DFT results

| Compound | Space group | System | Functional | Remark | Surface energy [J/m2] |
|---|---|---|---|---|---|
| Mg3Li2Au(10-10) surface | P-3m1 | thickness t = 4.0 Å | PBEsol | - | 0.82 |
| fcc Ir | Fm-3m | (111) surface, 8.9 Å film | BLYP | doubtful: it includes the strain energy of another functional's geometry | 1.48 |
| ordered Zr0.5Ti0.5Si2(010) surface | Amm2 | thickness t = 3.6 Å | PBEsol | - | 2.24 |
| Zr2Si | I4/mcm | (101) surface, 6.2 Å film | RPBE | doubtful: it includes the strain energy of another functional's geometry | 1.81 |
| trirutile CoTa2O6(001) surface | - | thickness t = 4.5 Å | PET-OMat-S (machine-learned potential) | - | 2.49 |
| In2AlP2Sb(100) surface | Imm2 | thickness t = 10.5 Å | PBEsol | - | 0.59 |
| C54 TiSi2 | Fddd | (001) surface, 12.7 Å film | r2SCAN | doubtful: it includes the strain energy of another functional's geometry | 2.00 |
| TiSiO4(100) surface | Cmmm | thickness t = 12.5 Å | PBE | doubtful: it includes the strain energy of another functional's geometry | 0.54 |
| MgHf2O5(001) surface | Cmcm | thickness t = 10.4 Å | r2SCAN | - | 1.93 |
| rutile-type IrO2(100) surface | - | thickness t = 9.0 Å | PBE | - | 2.05 |
| Nb2AlN3(100) surface | C2/m | thickness t = 14.0 Å | r2SCAN | doubtful: it includes the strain energy of another functional's geometry | 2.80 |
| wurtzite ZnO | P63mc | (10-10) surface, 11.4 Å film | RPBE | doubtful: it includes the strain energy of another functional's geometry | 0.72 |